DFT-r2SCAN run on Ti(SeO3)2 in P2_1/c finished: formation energy = -1.6 eV per atom